formula & symmetry & system & theory & result \\
\hline
Li3Ga & Fm-3m & - & DFT-LDA & electronic density of states near the Fermi level (within about 0.2 eV) 0.383 states/eV per atom; average Fermi velocity 8.260 10⁵ m/s \\
OsTlOCl4 & C2/m, no. 12 & +3% biaxial strain in the (100) plane, other dimensions held & r²SCAN+rVV10 & electronic density of states near the Fermi level (within about 0.2 eV) 0.526 states/eV per atom; E_strained − E_unstrained 21.34 meV/atom; mean in-plane stress (negative in compression) 4.774 GPa \\
Nb3W5 & Im-3m, no. 229 & - & SCAN & electronic density of states near the Fermi level (within about 0.2 eV) 0.426 states/eV per atom \\
V6Pd2CuAu & Amm2, no. 38 & - & optB86b-vdW & electronic density of states near the Fermi level (within about 0.2 eV) 0.871 states/eV per atom \\
Ga2AlN2P & P3m1, no. 156 & +1% biaxial strain in the (11-20) plane & r2SCAN meta-GGA & electronic density of states near the Fermi level (within about 0.2 eV) 0.060 states/eV per atom; directionally averaged bare plasma frequency 1.724 eV; bulk resistivity × MFP, directional mean 87.71 10⁻¹⁶ Ω m²; E_strained − E_unstrained 2.496 meV/atom; mean in-plane stress (negative in compression) 2.932 GPa \\
BaAgO2 & P4/mmm, no. 123 & - & DFT (PBEsol) & electronic density of states near the Fermi level (within about 0.2 eV) 0.170 states/eV per atom; average Fermi velocity 7.742 10⁵ m/s; directionally averaged bare plasma frequency 4.276 eV; unscreened plasma energy in the basal plane 5.227 eV; unscreened plasma frequency along c 0.447 eV; bulk resistivity × MFP, directional mean 23.48 10⁻¹⁶ Ω m² \\
CaZnAg4 & F-43m, no. 216 & - & HSE06 hybrid DFT & electronic density of states near the Fermi level (within about 0.2 eV) 0.454 states/eV per atom \\
W2Rh3Zn & P4/mmm & - & optB86b-vdW & electronic density of states near the Fermi level (within about 0.2 eV) 0.527 states/eV per atom \\